When iridium oxide (space group P4_2/mnm) (rutile-type structure, shear on (010) along [001], other stresses relaxed) is calculated with r2SCAN (remark: run without spin, though a magnetic state lies lower at the highest stress), the separation of the iridium–oxygen neighbours most extended by the load when sheared to 0% strain is 1.994 Å, the separation of the iridium–oxygen neighbours most extended by the load when sheared to 1.4% strain is 1.997 Å, the separation of the iridium–oxygen neighbours most extended by the load when sheared to 3.5% strain is 2.002 Å, the separation of the iridium–oxygen neighbours most extended by the load when sheared to 7% strain is 2.011 Å, the separation of the iridium–oxygen neighbours most extended by the load when sheared to 10.5% strain is 2.021 Å and the separation of the iridium–oxygen neighbours most extended by the load when sheared to 14% strain is 2.032 Å.